Computed values

With SevenNet-0 (machine-learned potential), we obtain for CuIn (P4/mmm) a mean atomic volume of 18 Å3/atom.